Computed values

r²SCAN+rVV10 on rescaled rev-vdW-DF2 geometries gives P incorporated interstitially just under the mixed Si–Ti termination of TiSi(210) (axes b < c < a, 1.0 P atoms/nm², most stable site up to 2.15 Å deep) (remark: the same calculation in rev-vdW-DF2 missed its lab check on pure metals; metastable, as a structure with a displaced host atom lies over 1 eV lower) an absorption energy (P taken from gaseous PH3 minus 3/2 H2, negative if exothermic) of 1.91 eV and an energy relative to P on the surface of 2.90 eV.
r2SCAN meta-GGA gives a Ga atom (bonded to 4 O at 1.83 to 1.87 Å) in amorphous multicomponent oxide with In, Ga and Zn cations in a mole ratio of 2:3:1 (defect-free, quenched sample 6) (remark: such values missed their lab check; a learned potential made the glass) a quadrupole coupling C_Q of ⁷¹Ga of 7.3 MHz and a field-gradient asymmetry η of 0.76.